With rev-vdW-DF2, we obtain for CH2CHCH2_ad on the mixed Co–Si termination of CoSi(100) already covered by Si adatoms at an areal density of 12.8 nm⁻² (1.17 nm² cell) (remark: the surface itself rearranges) a net Bader charge on the adsorbate of -1.80 e, a work function change on adsorption of -0.24 eV and a highest harmonic wavenumber of the adsorbate of 2967 cm-1. Calculations on HF adsorbed on the bare (111) facet of Rh (coverage 1.01 per nm², intact) with r²SCAN+rVV10 yield a net Bader charge on the adsorbate of -0.04 e and a work function change on adsorption of 0.05 eV. With r²SCAN+rVV10, we obtain for H2Se adsorbed on the bare (111) facet of Ir (coverage 0.98 per nm², intact) (remark: at best metastable, as a reacted form is lower in r2SCAN+rVV10) a net Bader charge on the adsorbate of 0.29 e and a work function change on adsorption of -0.87 eV. With rev-vdW-DF2, we obtain for CH3CNHCH2 adsorbed on Ni/Si-terminated NiSi(111) a net Bader charge on the adsorbate of -0.92 e, a work function change on adsorption (one adsorbate per 1.16 nm²) of -1.16 eV and a highest harmonic wavenumber of the adsorbate of 3381 cm-1. With r²SCAN+rVV10, we obtain for N2 on fluorinated wurtzite ZnO(10-10), surface F density 11.9 × 10¹⁴ cm⁻² (coverage 0.75 per nm², intact) (remark: the surface is metastable, as it has a lower form) a net Bader charge on the adsorbate of 0.01 e and a vacuum level shift on adsorption of -0.08 eV. Calculations on H2O adsorbed on Mo(110) precovered with 6.2 Br per nm² (1.12 nm² cell) with rev-vdW-DF2 yield a net Bader charge on the adsorbate of 0.00 e, a work function change on adsorption of -0.18 eV and a highest harmonic wavenumber of the adsorbate of 3590 cm-1. With r²SCAN+rVV10, we obtain for HfCl4 on the (0001) face of α-quartz SiO2 with 9.7 F per nm² (coverage 0.70 per nm², intact) a net Bader charge on the adsorbate of 0.03 e and a vacuum level shift on adsorption of 0.32 eV. Calculations on Co(CH2CHCH2)(CO)2* on Si-terminated CoSi2(111) with rev-vdW-DF2 (remark: some starts fell apart, so it may be short-lived) yield a net Bader charge on the adsorbate of -1.36 e, a work function change on adsorption (one adsorbate per 1.12 nm²) of -0.44 eV and a highest harmonic wavenumber of the adsorbate of 3117 cm-1. With r²SCAN+rVV10, we obtain for EtI adsorbed on diamond(100)-(2×1), with one H on each dimer atom (coverage 0.99 per nm², intact) a net Bader charge on the adsorbate of 0.01 e and a vacuum level shift on adsorption of 0.07 eV. With r²SCAN+rVV10, we obtain for trimethyl(pyrrolidino)silane adsorbed on bare β-Mo2N(001) (coverage 0.69 per nm², intact) (remark: the surface is metastable, as it has a lower form) a net Bader charge on the adsorbate of -0.08 e and a work function change on adsorption of -0.99 eV. With r²SCAN+rVV10, we obtain for EtNH2 adsorbed on TiN(111), with a full layer of NH in the places of the next N (coverage 1.08 per nm², intact) (remark: an idealized termination) a net Bader charge on the adsorbate of -0.01 e and a work function change on adsorption of 0.05 eV. Calculations on SiMe3(NHSiMe3) adsorbed on bare α-Al2O3(0001) (coverage 0.73 per nm², intact) with r²SCAN+rVV10 yield a net Bader charge on the adsorbate of 0.01 e and a vacuum level shift on adsorption of -0.77 eV. Calculations on the CCHCH2CCCH2CH2CO/Ru(0001) adsorption system with rev-vdW-DF2 yield a net Bader charge on the adsorbate of -1.26 e, a work function change on adsorption (one adsorbate per 1.02 nm²) of -0.91 eV and a highest harmonic wavenumber of the adsorbate of 3054 cm-1. With rev-vdW-DF2, we obtain for CH3CNCH3 adsorbed on IrAl(110) exposing both Al and Ir atoms a net Bader charge on the adsorbate of -0.50 e, a work function change on adsorption (one adsorbate per 1.02 nm²) of -1.02 eV and a highest harmonic wavenumber of the adsorbate of 3060 cm-1. With r²SCAN+rVV10, we obtain for ZrCp(NMe2)3 adsorbed on amorphous Si3N4 with 4.3 NH2 and 4.3 NH per nm² (coverage 0.86 per nm², intact) (remark: partly dissociated, with a bond stretched by over 18%; one small patch, and a learned potential made the glass; the surface is metastable, as it has a lower form; a bond of the surface opens) a net Bader charge on the adsorbate of -0.04 e and a vacuum level shift on adsorption of -0.51 eV. Calculations on MoBr adsorbed on Si-terminated Mo5Si3(110) with rev-vdW-DF2 yield a net Bader charge on the adsorbate of -0.29 e, a work function change on adsorption (one adsorbate per 1.01 nm²) of -0.38 eV and a highest harmonic wavenumber of the adsorbate of 214 cm-1.